Computed values

We ran r²SCAN-D4//PBE0-D3(BJ) on the gas-phase reaction SiCl4(OH2) → SiCl4 + H2O (remark: not checked against measurements; a ligand is only loosely held) and found that its BDE_298 is 4.0 kJ/mol.
When the gas-phase reaction SiMe3(OPh) → SiMe3 + OPh is calculated with ωB97M(2)//PBE0-D3(BJ) (remark: not checked against measurements), the BDE_298 is 429.7 kJ/mol.
When the gas-phase reaction FeCpEt(CO)2 → FeCp(CO)2 + Et is calculated with PBE0-D3(BJ), the BDE_298 is 152.9 kJ/mol and the reaction entropy change at 298 K, 1 bar is 205 J/(mol K).
We ran PBE0-D3(BJ) on the gas-phase reaction As(vinyl)Cl2 → AsCl2 + vinyl (remark: not checked against measurements) and found that its BDE_298 is 286.6 kJ/mol and its reaction entropy change at 298 K, 1 bar is 176 J/(mol K).
When the gas-phase reaction SnCl(NH2)3 → SnCl(NH2)2 + NH2 is calculated with CCSD(T)//PBE0-D3(BJ) (remark: not checked against measurements), the BDE_298 is 307.8 kJ/mol.
When the gas-phase reaction Ga(CH2Ph)Cl2 → GaCl2 + CH2Ph is calculated with ωB97M-V//PBE0-D3(BJ) (remark: not checked against measurements), the BDE_298 is 257.4 kJ/mol, the Gibbs free energy of reaction at 298 K and 1 bar is 205 kJ/mol, the Gibbs free energy of reaction at 500 K and 1 bar is 167 kJ/mol and the Gibbs free energy of reaction at 700 K and 1 bar is 128 kJ/mol.
We ran r²SCAN-D4//PBE0-D3(BJ) on the gas-phase reaction AlMe3(OMe2) → AlMe3 + Me2O (remark: this method missed its lab check) and found that its BDE_298 is 82.8 kJ/mol.
We ran r²SCAN-D4//PBE0-D3(BJ) on the gas-phase reaction TeCl(NCO) → TeCl + NCO (remark: not checked against measurements; spin-orbit coupling is treated only roughly) and found that its BDE_298 is 233.8 kJ/mol.
We ran r²SCAN-D4//PBE0-D3(BJ) on the gas-phase reaction HfCl(OH)3 → Hf(OH)3 + Cl (remark: not checked against measurements) and found that its BDE_298 is 514.0 kJ/mol.
We ran r²SCAN-D4//PBE0-D3(BJ) on the gas-phase reaction Te(CF3)2 → Te(CF3) + CF3 (remark: spin-orbit coupling is treated only roughly) and found that its BDE_298 is 196.7 kJ/mol.
We ran PBE0-D3(BJ) on the gas-phase reaction SnF(OH)3 → SnF(OH)2 + OH (remark: not checked against measurements) and found that its BDE_298 is 349.0 kJ/mol and its reaction entropy change at 298 K, 1 bar is 145 J/(mol K).
When the gas-phase reaction Rh(hfac)3 → Rh(hfac)2 + hfac (hfac: hexafluoroacetylacetonato) is calculated with r²SCAN-D4//PBE0-D3(BJ) (remark: not checked against measurements), the BDE_298 is 333.5 kJ/mol.
When the gas-phase reaction SnH2(PH3) → SnH2 + PH3 is calculated with PBE0-D3(BJ) (remark: not checked against measurements), the BDE_298 is 73.6 kJ/mol and the reaction entropy change at 298 K, 1 bar is 124 J/(mol K).
We ran r²SCAN-D4//PBE0-D3(BJ) on the gas-phase reaction Si(NMe2)3(NEtMe) → Si(NMe2)3 + NEtMe (remark: not checked against measurements) and found that its BDE_298 is 372.3 kJ/mol.
When the gas-phase reaction WMe6 → WMe5 + Me is calculated with ωB97M-V//PBE0-D3(BJ), the BDE_298 is 152.8 kJ/mol, the Gibbs free energy of reaction at 298 K and 1 bar is 95 kJ/mol, the Gibbs free energy of reaction at 500 K and 1 bar is 58 kJ/mol and the Gibbs free energy of reaction at 700 K and 1 bar is 21 kJ/mol.
When the gas-phase reaction AsH2(NiPr2) → AsH2 + NiPr2 is calculated with PBE0-D3(BJ) (remark: not checked against measurements), the BDE_298 is 204.9 kJ/mol and the reaction entropy change at 298 K, 1 bar is 179 J/(mol K).
We ran ωB97M(2)//PBE0-D3(BJ) on the gas-phase reaction Pd(dmap)2 → Pd(dmap) + dmap (dmap: 1-dimethylamino-2-propoxo) (remark: not checked against measurements; far from the other functionals) and found that its BDE_298 is 436.4 kJ/mol.
When the gas-phase reaction MoF5(NEt2) → MoF5 + NEt2 is calculated with r²SCAN-D4//PBE0-D3(BJ) (remark: not checked against measurements), the BDE_298 is 222.5 kJ/mol.
We ran PBE0-D3(BJ) on the gas-phase reaction VCl3(NHMe) → VCl3 + NHMe (remark: not checked against measurements) and found that its BDE_298 is 267.7 kJ/mol and its reaction entropy change at 298 K, 1 bar is 172 J/(mol K).
We ran r²SCAN-D4//PBE0-D3(BJ) on the gas-phase reaction Sn(SiH3)4 → Sn(SiH3)3 + SiH3 and found that its BDE_298 is 246.6 kJ/mol.
When the gas-phase reaction Mo(CO)5(PF3) → Mo(CO)4(PF3) + CO is calculated with ωB97M(2)//PBE0-D3(BJ) (remark: this method missed its lab check), the BDE_298 is 170.5 kJ/mol.
We ran ωB97M-V//PBE0-D3(BJ) on the gas-phase reaction Cr(iPr-amd)3 → Cr(iPr-amd)2 + iPr-amd (iPr-amd: N,N'-diisopropylacetamidinato) (remark: not checked against measurements) and found that its BDE_298 is 303.6 kJ/mol, its Gibbs free energy of reaction at 298 K and 1 bar is 227 kJ/mol, its Gibbs free energy of reaction at 500 K and 1 bar is 175 kJ/mol and its Gibbs free energy of reaction at 700 K and 1 bar is 125 kJ/mol.
When the gas-phase reaction Si(OMe)3(OSiH3) → Si(OMe)2(OSiH3) + OMe is calculated with PBE0-D3(BJ) (remark: not checked against measurements), the BDE_298 is 487.6 kJ/mol and the reaction entropy change at 298 K, 1 bar is 184 J/(mol K).
When the gas-phase reaction Ti(NMe2)3(SH) → Ti(NMe2)3 + SH is calculated with ωB97M(2)//PBE0-D3(BJ) (remark: not checked against measurements), the BDE_298 is 370.5 kJ/mol.
When the gas-phase reaction Hf(OMe)4(NH2Me) → Hf(OMe)4 + MeNH2 is calculated with r²SCAN-D4//PBE0-D3(BJ) (remark: not checked against measurements), the BDE_298 is 70.3 kJ/mol.
We ran ωB97M-V//PBE0-D3(BJ) on the gas-phase reaction HfMe → Hf + Me (remark: not checked against measurements; spin-orbit coupling is treated only roughly) and found that its BDE_298 is 264.5 kJ/mol, its Gibbs free energy of reaction at 298 K and 1 bar is 233 kJ/mol, its Gibbs free energy of reaction at 500 K and 1 bar is 211 kJ/mol and its Gibbs free energy of reaction at 700 K and 1 bar is 189 kJ/mol.
When the gas-phase reaction SF3 → SF2 + F is calculated with ωB97M(2)//PBE0-D3(BJ) (remark: not checked against measurements), the BDE_298 is 234.1 kJ/mol.
When the gas-phase reaction SiMe(OMe)3 → SiMe(OMe)2 + OMe is calculated with PBE0-D3(BJ) (remark: not checked against measurements), the BDE_298 is 478.7 kJ/mol and the reaction entropy change at 298 K, 1 bar is 174 J/(mol K).
When the gas-phase reaction SiMe3Cl → SiMe3 + Cl is calculated with CCSD(T)//PBE0-D3(BJ), the BDE_298 is 486.7 kJ/mol.
When the gas-phase reaction ReH(CO)5 → Re(CO)5 + H is calculated with ωB97M(2)//PBE0-D3(BJ) (remark: not checked against measurements), the BDE_298 is 317.4 kJ/mol.
When the gas-phase reaction Ga(iPr-fmd) → Ga + iPr-fmd (iPr-fmd: N,N'-diisopropylformamidinato) is calculated with ωB97M-V//PBE0-D3(BJ) (remark: not checked against measurements), the BDE_298 is 349.0 kJ/mol, the Gibbs free energy of reaction at 298 K and 1 bar is 309 kJ/mol, the Gibbs free energy of reaction at 500 K and 1 bar is 280 kJ/mol and the Gibbs free energy of reaction at 700 K and 1 bar is 249 kJ/mol.
We ran ωB97M-V//PBE0-D3(BJ) on the gas-phase reaction Hf(OMe)4(NH3) → Hf(OMe)4 + NH3 (remark: not checked against measurements) and found that its BDE_298 is 60.0 kJ/mol, its Gibbs free energy of reaction at 298 K and 1 bar is 22 kJ/mol, its Gibbs free energy of reaction at 500 K and 1 bar is -2 kJ/mol and its Gibbs free energy of reaction at 700 K and 1 bar is -26 kJ/mol.